First-principles data

| compound | space group | system | theory | remark | result | expt. |
|---|---|---|---|---|---|---|
| Br2 Zn1 | #164 | - | HSE06+D3 | without LO-TO splitting | maximum zone-center phonon frequency (no LO-TO splitting) 196 cm⁻¹ | - |
| cinnabar (HgS) | #154 | - | PBEsol on HSE06 bands + SOC | - | one-third of the trace of the electron mobility tensor at 300 K 46.80 cm²/Vs; basal-plane component of the electron mobility tensor at 300 K 38.87 cm²/Vs; c-axis electron mobility at 300 K 62.67 cm²/Vs; mean μ<sub>e</sub> in the strained plane at 300 K 50.77 cm²/Vs; electron mobility perpendicular to the strained plane at 300 K 38.87 cm²/Vs | electron mobility = 45 cm²/(V s) (trigonal, 300 K, Hall mobility), electron mobility = 10 cm²/(V s) (cinnabar, single crystal, in the basal plane, 300 K, natural crystal, maximum value), electron mobility = 30 cm²/(V s) (cinnabar, single crystal, along c, 300 K, natural crystal, maximum value) |
| Al1 Mo3 Nb2 | #10 | - | HSEsol | - | V/N 15.7 Å³/atom | - |
| O3 S1 Zn4 | #121 | at 8 GPa | r2SCAN | - | ε<sub>s</sub> 8.8 | - |
| AuPdSn | P4/nmm | - | r2SCAN+SOC | - | V/N 18.8 Å³/atom | - |
| Ta6BSi2 | P-62m | - | MACE-MPA-0 (machine-learned potential) | - | elastic stiffness c44 135.5 GPa; ν<sub>VRH</sub> 0.273; polycrystalline longitudinal sound velocity 4.976 km/s; transverse wave speed c<sub>T</sub> in a polycrystalline solid 2.780 km/s; θ<sub>D</sub> from elastic constants 373.3 K | - |
| Bi2 Ge1 Te4 | #166 | -1.5% uniaxial strain along [0001], other dimensions held | r2SCAN+rVV10 | - | lowest zone-centre optic mode frequency (negative when imaginary) 31.15 cm⁻¹ | - |
| Cu2 Se2 Si1 Te2 Zn1 | #42 | - | PBEsol | - | V/N 23.3 Å³/atom | - |
| K2LiYI6 | R3 | - | r2SCAN | - | ρ 3.767 g/cc; ⟨d<sub>NN</sub>⟩ 3.107 Å; lattice parameter a 8.317 Å; unit-cell parameter c 20.66 Å; average distance from the Li site to its 6 nearest neighbors 3.051 Å | - |
| FrAgS | Cmcm | - | r2SCAN | - | orientationally averaged effective hole mass (harmonic average) 0.551 m_0 | - |
| B2 Br1 I5 | #6 | at 6 GPa | HSE06+BSE | - | binding energy E<sub>b</sub> of the lowest-energy direct exciton 0.518 eV | - |
| La2H2Te2SeS | Pm | - | PBEsol | - | enthalpy of formation -1.06 eV atom⁻¹ | - |